Simulation summary

RPBE//r2SCAN+rVV10 predicts that the etch reaction ScF3(s) + 2 NH3(g) → ScF3(NH3)2(g) of bulk solid ScF3 in Pm-3m (remark: only r2SCAN+rVV10 has a lab check's verdict) has an overall reaction energy per atom removed of 0.52 eV.
r2SCAN+rVV10 predicts that the etch reaction SrF2(s) + H(Me2amd)(g) → SrF(Me2amd)(g) + HF(g) (Me2amd = N,N'-dimethylacetamidinate) of bulk solid SrF2 in Fm-3m has an overall reaction energy per atom removed of 5.03 eV.
ωB97M-V//r2SCAN+rVV10 gives the reaction In* + 3 HCl(g) + DME(g) → In vacancy holding 3 H + InCl3(DME)(g) (DME = 1,2-dimethoxyethane) at a top In atom (originally bonded to 5 O) on bare bixbyite In2O3(111) surface (periodic surface cell, 1.78 nm² in area) (remark: not checked against measurements; the last uptake includes an O atom's return to its site) an overall reaction energy per atom removed of -2.64 eV.
rev-vdW-DF2//r2SCAN+rVV10 predicts that the reaction Al* + 3 Hdmae(g) → Al vacancy holding 3 H + Al(dmae)3(g) (dmae = 2-dimethylaminoethoxide) at a top Al atom (originally bonded to 3 O) on α-Al2O3 (0001), clean surface (periodic surface cell, 1.37 nm² in area) (remark: r2SCAN+rVV10 missed its lab check on which materials etch) has an overall reaction energy per atom removed of -1.99 eV.
RPBE//r2SCAN+rVV10 predicts that the reaction Zr* + 4 F* + 3 Al(CH3)3(g) → Zr vacancy + ZrF(CH3)3(g) + 3 AlF(CH3)2(g) at a top Zr atom (originally bonded to 6 F) on β-ZrF4(-111) (1.80 nm² cell) (remark: r2SCAN+rVV10 missed its lab check on which materials etch) has an overall reaction energy per atom removed of 1.59 eV.
rev-vdW-DF2//r2SCAN+rVV10 gives the etch reaction InF3(s) + 3 HNMe2(g) → In(NMe2)3(g) + 3 HF(g) of bulk solid InF3 in R-3c (remark: only r2SCAN+rVV10 has a lab check's verdict) an overall reaction energy per atom removed of 4.55 eV.
r2SCAN+rVV10 gives the reaction Al* + 3 F* + Sn(acac)2(g) → Al vacancy + AlF2(acac)(g) + SnF(acac)(g) at a top Al atom (originally bonded to 5 F) on α-phase AlF3(11-20) (periodic surface cell, 1.39 nm² in area) (remark: this method missed its lab check on which materials etch) an overall reaction energy per atom removed of 2.86 eV.
r2SCAN+rVV10 predicts that the reaction Zn* + 2 F* + Si(CH3)3(OCH3)(g) → Zn vacancy + ZnF(OCH3)(g) + SiF(CH3)3(g) at a top Zn atom (originally bonded to 5 F) on ZnF2(110) surface (periodic surface cell, 1.65 nm² in area) (remark: this method missed its lab check on which materials etch) has an overall reaction energy per atom removed of 3.84 eV.
ωB97M-V//r2SCAN+rVV10 gives the reaction Hf* + 4 F* + 2 NH3(g) → HfF4(NH3)2(g) at the added Hf atom (originally bonded to 6 F) on HfF4(100) with one added HfF4 unit (1.52 nm² cell) (remark: not checked against measurements) an overall reaction energy per atom removed of 0.14 eV.
rev-vdW-DF2//r2SCAN+rVV10 gives the etch reaction GaF3(s) + C2H6(g) → GaF2(C2H5)(g) + HF(g) of bulk solid GaF3 in R-3c (remark: only r2SCAN+rVV10 has a lab check's verdict) an overall reaction energy per atom removed of 2.71 eV.
HSE06-D3(BJ)//r2SCAN+rVV10 predicts that the reaction Co* + 2 Cl* + PEt3(g) → Co vacancy + CoCl2(PEt3)(g) at a top Co atom (originally bonded to 5 Cl) on CoCl2(10-14) surface (periodic surface cell, 1.49 nm² in area) (remark: not checked against measurements; another spin state is close in energy) has an overall reaction energy per atom removed of 1.45 eV.
HSE06-D3(BJ)//r2SCAN+rVV10 gives the reaction Cu* + 2 Cl* + Hhfac(g) → Cu vacancy + CuCl(hfac)(g) + HCl(g) at a top Cu atom (originally bonded to 4 Cl) on CuCl2(001) surface (periodic surface cell, 1.67 nm² in area) (remark: r2SCAN+rVV10 missed its lab check on which materials etch; a lower magnetic state may exist; its electronic state is in doubt) an overall reaction energy per atom removed of 3.36 eV.
ωB97M-V//r2SCAN+rVV10 predicts that the reaction Hf* + 4 F* + SiI4(g) → Hf vacancy + HfF3I(g) + SiFI3(g) at a top Hf atom (originally bonded to already come out onto the surface, 6.3 Å from its site, and has 6 F) on fluorinated m-HfO2(-111) with 18.3 F/nm² (rebuilt surface structure, A_cell = 1.31 nm²) (remark: r2SCAN+rVV10 missed its lab check on which materials etch; the surface has many rebuilt forms, and lower ones may exist; the surface is metastable, as it has a lower form) has an overall reaction energy per atom removed of 2.69 eV.
HSE06-D3(BJ)//r2SCAN+rVV10 gives the reaction Al* + 3 F* + Zn(C2H5)2(g) → Al vacancy + AlF2(C2H5)(g) + ZnF(C2H5)(g) at a top Al atom (originally bonded to 4 F and 2 O) on amorphous-phase AlOF (rebuilt surface structure, A_cell = 1.39 nm²) (remark: r2SCAN+rVV10 missed its lab check on which materials etch; one site of one small amorphous model) an overall reaction energy per atom removed of 5.79 eV.
HSE06-D3(BJ)//r2SCAN+rVV10 predicts that the etch reaction ZnO(s) + 2 HCl(g) + 2 PEt3(g) → ZnCl2(PEt3)2(g) + H2O(g) of bulk ZnO in P63mc (remark: only r2SCAN+rVV10 has a lab check's verdict) has an overall reaction energy per atom removed of -2.46 eV.
rev-vdW-DF2//r2SCAN+rVV10 gives the reaction Ga* + 3 F* + 2 NH3(g) → Ga vacancy + GaF3(NH3)2(g) at a top Ga atom (originally bonded to 3 F and 2 O) on fluorinated β-Ga2O3(010) with 11.6 F/nm² (periodic surface cell, 1.37 nm² in area) (remark: not checked against measurements; the surface is metastable, as it has a lower form) an overall reaction energy per atom removed of 1.56 eV.